Simulation summary

According to r2SCAN+rVV10, LiBa2BiSe in P6_3/mmc has a formation energy of -1.56 eV/atom. According to r2SCAN meta-GGA, ThRu2B2 in Fddd has a formation energy of -0.64 eV/atom. According to r2SCAN meta-GGA, ordered Ag2Te0.5S2.5 in I4/m has a formation energy of -0.04 eV/atom. According to r2SCAN+rVV10, CaMgS2 in P3m1 has a formation energy of -1.94 eV/atom. According to r2SCAN meta-GGA, cubic antiperovskite Ca3AuN has a formation energy of -0.84 eV/atom. According to r2SCAN meta-GGA, NaZr8TaC8Sb2 in R-3m has a formation energy of -0.89 eV/atom. When WO3 (monoclinic, P21/c) is measured, the formation enthalpy is -842.7 kJ/mol (298 K). At the r2SCAN meta-GGA level, WO3 in P-3 shows a formation energy of -2.31 eV/atom. At the r2SCAN meta-GGA level, CaLaGe3 in Cmcm shows a formation energy of -0.72 eV/atom.